First-principles data

HgZn2O3 (space group R3), +2.4% biaxial strain in the (0001) plane
functional: SevenNet-0+D3(BJ) (machine-learned potential)
mean atomic volume: 14.2 Å³/atom

TaWGe2Si2 (space group C2/m), (010) biaxial strain, ε = +1%
functional: DFT (PBEsol)
mean atomic volume: 14.8 Å³/atom